We ran DFT-r2SCAN on Ba3Br4I4Sr in Pm, no. 6 and found that its average high-frequency dielectric constant is 3.807 and its zero-frequency electronic refractive index (directional average) is 1.951.

When C3InLuN6 in R3c, no. 161 is calculated with DFT-PBEsol, the E_f is -0.39 eV atom⁻¹.

When Ca2EuGaZn2 in I4/mmm, no. 139 is calculated with PET-OMat-S (machine-learned potential), the V/N is 25.5 A^3/atom.

When As2Ga3In3P4 in Pmm2, no. 25 is calculated with DFT-r2SCAN, the E_f is -0.41 eV atom⁻¹.